First-principles data

r2SCAN+rVV10 shifted to the HSE06 gap predicts that C17H23Cl2N3O2Zn in P1 has a 589 nm refractive index for polarization 44° off the c-axis of 1.59, a refractive index at 589 nm for light polarized at 27° to a of 1.78 and an index of refraction at 14° to the b-axis for a wavelength of 589 nm of 1.85.
r²SCAN predicts that Ir₂Mg in C2/m, no. 12 has a calculated Eg of 0.00 eV.
r²SCAN predicts that Au₄YCa in Amm2, no. 38 has a density of electronic states at εF of 0.50 per eV per atom.
r2SCAN with spin–orbit coupling predicts that C₃H₃KO₃ in P2₁/c, no. 14 has an electronic band gap at the r2SCAN+SOC level of 2.83 eV.
r2SCAN with spin–orbit coupling predicts that Na3PdGa3O8 in R-3m has an electronic band gap at the r2SCAN+SOC level of 2.26 eV.
r²SCAN gives GaAu₅ in P2₁/m, no. 11 a ⟨ε2^inter⟩ (800–2500 nm) of 55.
r²SCAN predicts that ZnCo₂CrN in P4/mmm, no. 123 has a saturation magnetization of 0.88 T and a spin polarization at the Fermi level of 29 %.
r2SCAN+rVV10 predicts that CsK4AuAs2 in P63/mmc has an average Bader charge of Cs of 0.68 e, an average Bader charge of K of 0.73 e, an average Bader charge of Au of -0.70 e and an average Bader charge of As of -1.45 e.
r²SCAN gives PdCu₃O₆ in P2/m, no. 10 a plasma frequency of 1.92 eV, a vF,rms of 2.54 ×10⁵ m/s, a λ × ρ0 of 38.6 ×10⁻¹⁶ Ω m², a smallest intraband plasma frequency of 1.14 eV, a maximum plasma energy ħω_p of 2.42 eV and a resistivity × MFP along the best axis of 27.7 ×10⁻¹⁶ Ω m².
HSE06 predicts that Pa₂YO₆ in Immm, no. 71 has a calculated Eg of 0.00 eV.
r²SCAN predicts that V₂TaSb in P4₂/mmc, no. 131 has a calculated band gap with SOC of 0.00 eV.
HSE06 predicts that WAc₂NaO₆ in R-3, no. 148 has a calculated Eg of 1.65 eV.
r²SCAN predicts that Al₂Pd₃Nb in P4/mmm, no. 123 (remark: metallic, and in good metals electrons carry most of the heat) has a B/G ratio of 2.85, a longitudinal wave speed cL of 5.57 km/s, a transverse wave speed cT of 2.72 km/s, a Debye-averaged speed of sound of 3.06 km/s, a ΘD of 371 K and an amorphous limit of the lattice thermal conductivity of 1.0 W m⁻¹ K⁻¹.
HSE06 gives CdCuTl₂Br₆ in I4/m, no. 87 a calculated min. direct gap of 1.78 eV and a calculated band gap with SOC of 1.71 eV.
r2SCAN+U predicts that MnB₂F₈ in Pnma, no. 62 has a density of 3.01 g cm⁻³.
r²SCAN predicts that phosgenite (Pb₂CO₃Cl₂) has a Pb 6s PDOS per atom integrated over occupied states of 1.9, a barycentre of the filled part of the Pb 6s band referenced to the valence band edge Ev of -5.44 eV, a Pb 6p PDOS per atom integrated over occupied states of 0.9, a barycentre of the filled part of the Pb 6p band referenced to the valence band edge Ev of -2.91 eV, a C 2p PDOS per atom integrated over occupied states of 1.4 and a barycentre of the filled part of the C 2p band referenced to the valence band edge Ev of -5.99 eV.
r²SCAN gives Al₄RhBaSi₂ in P4/mmm, no. 123 a plasma frequency of 3.52 eV, a vF,rms of 6.06 ×10⁵ m/s, a λ × ρ0 of 26.2 ×10⁻¹⁶ Ω m², a smallest intraband plasma frequency of 3.12 eV, a maximum plasma energy ħω_p of 3.70 eV and a resistivity × MFP along the best axis of 23.5 ×10⁻¹⁶ Ω m².
r²SCAN gives Pd₉VTa₂ in P4/mmm, no. 123 an enthalpy of formation of -0.38 eV/atom.
r²SCAN predicts that Zn₂Cu₂Pd in Immm, no. 71 has a plasma frequency of 7.33 eV, a vF,rms of 8.47 ×10⁵ m/s, a λ × ρ0 of 8.83 ×10⁻¹⁶ Ω m², a smallest intraband plasma frequency of 6.27 eV, a maximum plasma energy ħω_p of 8.48 eV and a resistivity × MFP along the best axis of 7.44 ×10⁻¹⁶ Ω m².
r²SCAN gives ZnTi₂Zr in P4/mmm, no. 123 a G-modulus of 48.0 GPa, a tensile modulus of 122 GPa, a ν of 0.27, a density of 5.90 g cm⁻³, an inverse volume compressibility of 86.6 GPa and an AU of 1.5.
r²SCAN predicts that ScNaF₄ in P3₁, no. 144 has a density of states effective mass for electrons of 12 m₀, a CB effective density of states at 300 K of 9.9e+20 per cm³, an energy separation to the next conduction band of 0.00 eV, an effective mass of a hole (m*h) of 32 m₀, a hole density-of-states effective mass of 22 m₀ and a NV (300 K) of 2.6e+21 per cm³.
r²SCAN predicts that Nd₅As₄O₁₂Cl₃ in P2/c, no. 13 has a V/N of 16.4 Å³/atom.
r²SCAN predicts that Cu₂Pd₂Hf₃As₄ in Pm, no. 6 has a Cu–As nearest-neighbor distance of 2.39 angstrom, a Pd–As nearest-neighbor distance of 2.49 angstrom and a Hf–As nearest-neighbor distance of 2.63 angstrom.
r²SCAN predicts that Na3Gd2(BO3)3 in Amm2 has a calculated Eg of 4.41 eV.